Simulation summary

Crystal; Symmetry; System; Theory; Remark; Result; expt.
corundum-type In2O3; R-3c, rhombohedral; substitutional Cu impurity at the In site, 25% Cu doping; PBEsol; -; "net spin moment of the cell 2 μB; largest spin moment on one atom 0.914 μB"; -
InGaBAs3; Imm2, orthorhombic; substitutional Ge impurity at the As site (next to 2 B), 1-in-15 replacement; HSE06; doubtful: it includes the strain energy of another functional's geometry; substitution energy 0.86 eV; -
Zr2Pd9Ga; P4/mmm, tetragonal; -; r²SCAN+SOC; -; density of states within about 0.4 eV of the Fermi level 0.306 states/eV per atom; -
Ta3Ag; Pm-3n, cubic; -; AM05; -; density of states within about 0.4 eV of the Fermi level 1.159 states/eV per atom; -
LiSn2BiSe4; P2/m, monoclinic; substitutional Hf impurity at the Bi site, 1-in-4 replacement; rVV10; doubtful: it includes the strain energy of another functional's geometry; substitution energy -1.73 eV; -
UMnO4; Imma; -; PBE0; doubtful; calculated widest gap near the Fermi level 1.777 eV; -
BaMgGaSn2; I-4m2, tetragonal; (100) face, 7.0 Å slab; MS0; -; work function 3.39 eV; -
SnGe; P63mc; (10-10) surface, 15.0 Å film, hydrogen-capped; HSE06; -; calculated smallest direct gap 0.743 eV; -
HfSn2Pt2S10; P3m1, trigonal; -; rVV10; -; "calculated widest gap near the Fermi level 0.241 eV; calculated gap between filled and empty levels 0.241 eV"; -
Co3Ga2Al2; R-3m, rhombohedral; (0001) face, 19.2 Å slab; r²SCAN; -; surface energy 1.54 J/m2; -
Pt2Cu5; C2/c, monoclinic; -; r²SCAN; -; volume 12.7 Å³/atom; -
MoCoGe; Pnma, orthorhombic; (001) face, 10.4 Å slab; r²SCAN; -; density of states within about 0.2 eV of the Fermi level 0.853 states/eV per atom; -
PtS2; R-3m; sheet, 3 layers; LDA; -; electron effective mass 0.65 m_e; -
Ba3Ag7In2; R-3m, rhombohedral; -; PBEsol; -; lowest optical phonon at the zone centre (negative if imaginary) 41.32 cm⁻¹; -
Ag2SnAsSe4; P1, triclinic; neutral Se self-interstitial, 32 atoms/cell; LDA; doubtful: the cells may differ in a second way, such as a distortion that only some of them made, so their differences needn't come from the stated change; density of states within about 0.4 eV of the Fermi level 0.305 states/eV per atom; -
ScTi15Ni8; R-3m, rhombohedral; -; HSE06; -; density of states within about 0.4 eV of the Fermi level 0.557 states/eV per atom; -
Bi3InTe6; Cmc2_1, orthorhombic; -; HSE06; -; formation energy -0.19 eV/atom; -
La6IrSn2; P-62m; (10-10) surface, 22.0 Å film; PBEsol; -; surface energy 0.89 J/m2; -
ordered TaW1.5Mo0.5N3; Cm, monoclinic; neutral antisite W on the Ta sublattice (site 2 of 2), 36 atoms/cell; MS0; -; density of states within about 0.4 eV of the Fermi level 0.458 states/eV per atom; -
CuTa2O6; P-1, triclinic; substitutional Ti impurity at the Ta site, 1-in-8 replacement; HSE06; "not the ground state; doubtful"; calculated widest gap near the Fermi level 1.953 eV; undoped CuTa2O6 (phase not stated): band gap 2.4 eV
Mg2SeI2; R-3m, rhombohedral; 2D form, 3 monolayers; HSE06+D3; -; calculated smallest direct gap 3.925 eV; -
Li2MgSnSe4; Pc, monoclinic; -; r²SCAN; -; hole mass (harmonic mean over directions) 0.644 m_e; -
Rb2PbCd2Se4; C2/m, monoclinic; -; HSE06; -; volume 31.9 Å³/atom; -
HfCoSi; P4/nmm, tetragonal; (100) face, 11.1 Å slab; r²SCAN; -; work function 4.07 eV; -
W4Ag; I4/m, tetragonal; -; SCAN; -; density of states within about 0.4 eV of the Fermi level 0.735 states/eV per atom; -
MgAg8Sn2; C2/m, monoclinic; (110) face, 7.9 Å slab; HSE06; -; work function 4.15 eV; -
TlKS; Pnma, orthorhombic; -; r²SCAN; -; "onset of strong absorption (10 per μm) 2.764 eV; reflectance at 589 nm 22.46 %; refractive index at 589 nm 2.799; extinction coefficient at 589 nm 0.085; refractive index at 193 nm 0.880; extinction coefficient at 193 nm 1.304"; -
CaZrSiGeO7; P1, triclinic; -; DD-RSH-CAM; -; calculated band gap 8.19 eV; -
KRb2Tl3I6; C2/m, monoclinic; -; PBEsol; doubtful: it relaxed to a cell whose proportions differ from the given one's by over 8%; electron effective mass 0.39 m_e; -
V3Ga2N; P4_132, cubic; substitutional C impurity at the N site, 25% C doping; r²SCAN; -; "lattice constant a 6.569 Å; mean distance from the doped site to its 6 nearest neighbours 2.069 Å; change in volume per atom 0.526 %"; -
YSc2In2N5; I4/mmm, tetragonal; (110) face, 4.6 Å slab; HSE06; -; calculated smallest direct gap 1.047 eV; -
MgTl2SiTe4; I-42m, tetragonal; (100) face, 8.3 Å slab; PBEsol; -; electron affinity 4.47 eV; -